Computed values

Cd5ZnTe6 [P3m1] | PET-OMat-S (machine-learned potential) | volume: 35.2 Å³/atom
BaRa$_{3}$F$_{8}$ [Pm$\bar{3}$m, no. 221] | PBE0-1/3+SOC | theoretical band gap: 9.30 eV
Sb$_{2}$S$_{2}$Se [R$\bar{3}$m, no. 166], at a pressure of 2 GPa | LDA | volume: 22.7 Å³/atom
CdZn3Se3Te [Pmm2] | r2SCAN-L | hole mass (harmonic mean over directions): 0.262 m_e
In$_{2}$Ga$_{2}$N$_{3}$As [Pmm2, no. 25] | r²SCAN | volume: 15.9 Å³/atom
In2Al2N3Sb [Pm], +3% biaxial strain in the (100) plane, other dimensions held | HSE | theoretical band gap: 0.00 eV
Ca4OS3 [Pmn21], +1.2% shear strain between [100] and [010] | HSE | theoretical smallest direct gap: 3.896 eV | energy relative to the unstrained cell: 0.050 meV/atom | shear stress: 0.053 GPa
La$_{3}$CuO$_{6}$ [P2/m, no. 10] | PBEsol+DMFT | theoretical band gap: 1.28 eV
dibarium diphosphate (Ba$_{2}$P$_{2}$O$_{7}$) [C2/m, no. 12], constrained to the Sr$_{2}$P$_{2}$O$_{7}$ lattice | DD-RSH-CAM | theoretical band gap: 8.91 eV
K2TiO3 [Imm2] | PET-MAD-S 1.6 (machine-learned potential) | shear modulus (Hill average): 26.08 GPa | Young's modulus (Hill average): 68.49 GPa | Poisson's ratio (Hill average): 0.313 | longitudinal speed of sound in a polycrystal: 5.569 km/s | transverse speed of sound in a polycrystal: 2.906 km/s | elastic Debye temperature: 387.4 K
TiHfCAs [P6$_{3}$mc, no. 186] | HSE | theoretical band gap: 0.00 eV
Na$_{2}$AlF$_{5}$ [P4/mmm, no. 123] | HSE | density: 2.564 g/cm³ | mean distance to the nearest neighbour: 2.001 Å | lattice constant a: 5.513 Å | lattice constant c: 3.579 Å | mean distance from the Na site to its 10 nearest neighbours: 2.672 Å
SrMg2Bi2 [I4/mmm], -2% biaxial strain in the (001) plane | PBEsol+D3 (remark: without LO-TO splitting) | highest zone-center phonon frequency: 277 cm-1
AgSc2In [P4/mmm] | BEEF-vdW | density of states within about 0.2 eV of the Fermi level: 1.157 states/eV per atom
BaMgAg2Al2 [P-3m1] | LDA | volume: 22.6 Å³/atom
SnGeSiO$_{6}$ [P312, no. 149] | revPBE0 | lowest optical phonon at the zone centre (negative if imaginary): 218.6 cm⁻¹
MnFeAuC [P2/m] | PBEsol+SOC | density of states within about 0.4 eV of the Fermi level: 0.669 states/eV per atom | largest spin moment on one atom: 2.494 μB | largest orbital moment on one atom, in size: 0.040 μB
CdZnSeTe [I2$_{1}$2$_{1}$2$_{1}$, no. 24], at a pressure of 4 GPa | DD-r2SCANH | theoretical smallest direct gap: 2.054 eV
CaMgTl2Cl6 [R-3] | r2SCAN+rVV10+SOC | hole mass (harmonic mean over directions): 1.813 m_e
Zn$_{3}$In$_{3}$AsP$_{2}$Te$_{3}$ [Cm, no. 8] | HISS | hole mass (harmonic mean over directions): 0.205 m_e | shear modulus (Hill average): 31.23 GPa | Young's modulus (Hill average): 80.07 GPa | highest zone-centre vibration of the computed cell: 343.4 cm⁻¹ | energy of mixing from ZnInAsTe and ZnInPTe in the R3m structure: 0.041 meV/atom | Poisson's ratio (Hill average): 0.282
Zn$_{3}$Al$_{2}$S$_{5}$Se [R3, no. 146], biaxially strained by -1.5% in the (0001) plane | r²SCAN | lowest optical phonon at the zone centre (negative if imaginary): 78.54 cm⁻¹ | mean electronic relative permittivity: 5.128 | long-wavelength refractive index (mean over directions): 2.264 | birefringence (extraordinary less ordinary index): 0.029
SrAlO$_{3}$ [Pm$\bar{3}$m, no. 221], shear strain of +4.5% between the [110] and [001] directions | r²SCAN | density of states within about 0.2 eV of the Fermi level: 0.710 states/eV per atom | energy relative to the unstrained cell: 5.418 meV/atom | shear stress: 3.684 GPa
LuAgSSe [R-3m] | GGA-PBEsol | elastic constant C33: 103.0 GPa | elastic constant C44: 33.24 GPa | Poisson's ratio (Hill average): 0.383 | longitudinal speed of sound in a polycrystal: 3.611 km/s | transverse speed of sound in a polycrystal: 1.572 km/s | elastic Debye temperature: 189.8 K
Pd$_{2}$PtSn [P4/mmm, no. 123] | optB88-vdW | volume: 16.5 Å³/atom
TaNbAl$_{4}$ [F$\bar{4}$3m, no. 216] | GGA-PBEsol | lowest optical phonon at the zone centre (negative if imaginary): 115.2 cm⁻¹ | electron-phonon coupling constant λ: 0.634 | electrons' mean free path at 300 K: 3.989 nm
Zn$_{5}$NiO$_{6}$ [C2/m, no. 12] | WC | largest spin moment on one atom: 1.536 μB
tungsten dioxydichloride (WO$_{2}$Cl$_{2}$) [Pmc2$_{1}$, no. 26], biaxially strained by -1% in the (100) plane | HSE06+BSE | binding energy of the lowest direct exciton: 0.827 eV
Mg$_{2}$Zn$_{3}$SSe$_{4}$ [R3m, no. 160], +1.6% biaxial strain parallel to (10$\bar{1}$0), zero out-of-plane strain | PBE0 | theoretical band gap: 3.11 eV
Ba$_{2}$SrSc [Pmmm, no. 47] | PET-MAD-S 1.6 (machine-learned potential) | bulk modulus: 13 GPa
RbIrSe2 [R3m] | r²SCAN | mean electron effective mass: 0.36 m_e
Al$_{3}$SbS$_{4}$Se$_{2}$ [Cm, no. 8] | r²SCAN (remark: without LO-TO splitting) | highest zone-center phonon frequency: 513 cm-1
BeCd3S4 [I-42m] | GW (G0W0 from r2SCAN) | theoretical band gap: 2.91 eV